According to r2SCAN+rVV10, the reaction O-AlCl2* + H2O2 → O-AlCl(OOH)* + HCl (co-reactant's ligand exchange; following O-H* + AlCl3 → O-AlCl2* + HCl; the grafted Al is bonded to one O and one OH of the surface) on α-cristobalite SiO2(101) surface with 4.9 single silanol groups/nm² (simulation box cross-sectional area: 1.63 nm2) (remark: so low a frequency is only rough) has a lower bound on the magnitude of the TS imaginary frequency of 125 1/cm.